monoclinic HfO₂ (space group P2₁/c, #14), F–H complex (Fᵢ–Hᵢ) by hybrid DFT (HSE06) (remark: F_i–H_i can rearrange into a lower defect) => net spin moment (charge +1) 1 μB, net spin moment (charge 0) 0 μB, net spin moment (charge -2) 0 μB